* Ce2S2Te [P-3m1]: SevenNet-0 (machine-learned potential) ΔHf -1.85 eV atom⁻¹